{"formula": "SrMg2Rh2", "sg": "No. 139", "case": "neutral vacancy on the rhodium sublattice (V_Rh), 25 atoms/cell", "xc": "GGA-PBEsol", "density of electronic states g(E) within roughly 0.4 eV on either side of the Fermi level [states/eV per atom]": 0.460}
{"formula": "KNbO3", "sg": "Amm2", "case": "Zr substituting for Nb, 1 in 8", "xc": "WC", "remark": "doubtful", "net spin magnetisation per cell [μB]": 0.419, "maximum spin magnetic moment on a single atom [μB]": 0.033}
{"formula": "Zr5BSn3", "sg": "No. 193", "case": "neutral vacancy on the tin sublattice (V_Sn), 36-atom supercell, referenced to the pure elements", "xc": "GGA-PBEsol", "formation energy E_f [eV]": 3.77}
{"formula": "La2MoO6", "sg": "P21/c", "case": "neutral La interstitial, 36-atom cell", "xc": "r²SCAN", "net spin magnetisation per cell [μB]": 1, "maximum spin magnetic moment on a single atom [μB]": 0.526}
{"formula": "Ag7In3", "sg": "C2/m", "xc": "r²SCAN", "minimum distance between any two atoms [Å]": 2.896}
{"formula": "La8Rh3Co", "sg": "No. 166", "case": "substitutional strontium on the lanthanum site (Sr_La) (next to 3 Rh), 1 out of 16", "xc": "HSE", "density of electronic states g(E) within roughly 0.4 eV on either side of the Fermi level [states/eV per atom]": 0.759}
{"formula": "AcZn2PN4", "sg": "I-42m", "xc": "HSE", "theoretical maximum gap around the Fermi energy [eV]": 2.699, "theoretical HOMO-LUMO gap [eV]": 2.699}
{"formula": "Hf4O", "sg": "No. 148", "case": "neutral hydrogen interstitial defect (H_i), O-rich limit, 30-atom supercell", "xc": "HSE", "remark": "doubtful: it includes the strain energy of another functional's geometry", "formation energy E_f [eV]": -0.35}
{"formula": "RbFeO6I", "sg": "No. 149", "xc": "vdW-DF-cx", "remark": "doubtful: it includes the strain energy of another functional's geometry", "heat of formation [eV/atom]": -0.91}
{"formula": "Ti4VFe5", "sg": "No. 123", "xc": "r²SCAN", "remark": "doubtful", "atomic volume [Å^3/atom]": 13.4}
{"formula": "Co6BGe2", "sg": "P-62m", "case": "Zn substituting for Ge, 1 in 6", "xc": "r²SCAN", "density of electronic states g(E) within roughly 0.4 eV on either side of the Fermi level [states/eV per atom]": 0.743, "degree of spin polarisation around EF [%]": -70.93, "net spin magnetisation per cell [μB]": 23.92, "maximum spin magnetic moment on a single atom [μB]": 1.578}
{"formula": "CaIrO3-type magnesium metagermanate", "case": "substitutional titanium on the magnesium site (Ti_Mg), 1 out of 6", "xc": "GGA-PBEsol", "ΔE_sub [eV]": 1.62}